With hybrid DFT (HSE06), we obtain for O on Sb's site in zinc-blende GaSb in F-43m (remark: this method missed its lab check) a most positive stable charge state of 1 e and a minimum stable charge q_min of -1 e.
Calculations on a tungsten-for-aluminum substitution in AlAs (aluminum arsenide) with r2SCAN with HSE06 band edges yield a most positive stable charge state of 1 e.
With DD-RSH-CAM, we obtain for a phosphorus-for-oxygen substitution in α-SnO (remark: this method missed its lab check) a most positive stable charge state of 0.00 e and a minimum stable charge q_min of -1 e.
Calculations on Zn on As's site in alpha-As2Te3 in C2/m (on the 4i site with 6 Te neighbours at a mean 2.88 Å) with r2SCAN+rVV10 with HSE06 band edges (remark: a charge may not be stable; a further charge may be stable; this method missed its lab check) yield a most positive stable charge state of 1 e and a minimum stable charge q_min of -1 e.
Calculations on interstitial platinum in quartz (SiO2) in P3221, no. 154 with hybrid DFT (HSE06) (remark: a lower state may be missing; this method missed its lab check) yield a most positive stable charge state of 2 e and a minimum stable charge q_min of -2 e.
Calculations on Cu on Mo's site in 3R-MoS2 in R3m with r2SCAN+rVV10 with HSE06 band edges (remark: this method missed its lab check) yield a most positive stable charge state of 0.00 e and a minimum stable charge q_min of -2 e.
Calculations on a molybdenum-for-cadmium substitution in zinc-blende CdS in F-43m, no. 216 with hybrid DFT (HSE06) yield a most positive stable charge state of 2 e and a minimum stable charge q_min of 0.00 e.
With hybrid DFT (HSE06), we obtain for interstitial zinc in cuprite (Cu2O) (remark: a lower state may be missing; the guest may have taken a host atom's site; a further charge may be stable; this method missed its lab check) a most positive stable charge state of 2 e.